DFT results

* orthorhombic EuPt$_{2}$In [Pnma]: GGA-PBE E$_{form}$ -0.75 eV/atom
* Nb7O8 [Cmmm]: r²SCAN E$_{form}$ -2.33 eV/atom
* orthorhombic Ca$_{2}$CO$_{2}$F$_{4}$ [Cmc2$_{1}$]: GGA-PBE E$_{form}$ -3.01 eV/atom
* trigonal LiAl$_{2}$B$_{2}$ [P3m1]: GGA-PBE E$_{form}$ -0.07 eV/atom
* orthorhombic LaNiGa$_{2}$ [Cmmm]: r²SCAN E$_{form}$ -0.67 eV/atom
* hexagonal Th$_{2}$Os$_{3}$Ir$_{3}$Si$_{4}$ [P6/mmm], NM calculation: r²SCAN E$_{form}$ -0.79 eV/atom
* monoclinic Eu$_{2}$VI$_{4}$Br$_{2}$ [C2/m]: GGA-PBE E$_{form}$ -1.37 eV/atom
* ZrCCl8 [P-1]: r2SCAN+rVV10 E$_{form}$ -1.20 eV/atom
* tetragonal BaCu$_{2}$O$_{4}$ [I4$_{1}$/a]: GGA-PBE E$_{form}$ -1.22 eV/atom
* hexagonal SnBrCl [P6$_{3}$mc]: optB86b-vdW E$_{form}$ -0.92 eV/atom
* trigonal EuMg$_{2}$N$_{2}$ [P-3m1]: r²SCAN E$_{form}$ -0.92 eV/atom
* orthorhombic KBaSb [Pnma]: GGA-PBE E$_{form}$ -0.80 eV/atom
* monoclinic Ag$_{3}$Co$_{2}$F$_{7}$ [Cm]: r2SCAN+U E$_{form}$ -1.75 eV/atom
* rhombohedral Cs$_{2}$Pd$_{3}$Tl$_{4}$In [R-3m]: r²SCAN E$_{form}$ -0.30 eV/atom
* trigonal WMoCl$_{6}$ [P312]: r2SCAN+U+rVV10 E$_{form}$ -1.20 eV/atom
* K2SbBr6 [P21/c]: r2SCAN+rVV10 E$_{form}$ -1.22 eV/atom